DFT (r2SCAN) run on Ca2NPSr (space group P4/mmm, tetragonal) finished: C11 = 149 GPa, C12 = 28.2 GPa, C13 = 17.4 GPa, C33 = 143 GPa, C44 = 41.2 GPa, C66 = 55.1 GPa
DFT (r2SCAN) run on Al3MnRu2Ti3 (space group P-62m, hexagonal) finished: C11 = 278 GPa, C12 = 161 GPa, C13 = 108 GPa, C33 = 246 GPa, C44 = 63.4 GPa
DFT (r2SCAN) run on MoNi6Pt (space group Fmmm, orthorhombic) finished: C44 = 139 GPa, C55 = 56.0 GPa, C66 = 146 GPa
DFT (r2SCAN) run on InPdPtY (space group P63mc, hexagonal) finished: C11 = 181 GPa, C12 = 112 GPa, C13 = 88.7 GPa, C33 = 161 GPa, C44 = 38.8 GPa
DFT (r2SCAN) run on GaRuV6 (space group Pm-3, cubic) finished: C11 = 372 GPa, C12 = 132 GPa, C44 = 75.8 GPa
r2SCAN+U run on Fe2O13Ru2Sr8 (space group C2/m, monoclinic) finished: C44 = 61.4 GPa, C55 = 51.0 GPa, C66 = 57.2 GPa, C15 = 6.8 GPa, C25 = 13.8 GPa, C35 = 19.2 GPa
DFT (r2SCAN) run on Ba3Ga8 (space group Immm) finished: C44 = 33.3 GPa, C55 = 37.6 GPa, C66 = 30.7 GPa
r2SCAN+rVV10 run on Bi4GeSTe6 (space group P-3m1, trigonal) finished: C11 = 79.0 GPa, C12 = 19.5 GPa, C13 = 19.3 GPa, C33 = 36.2 GPa, C44 = 19.7 GPa, C14 = 9.9 GPa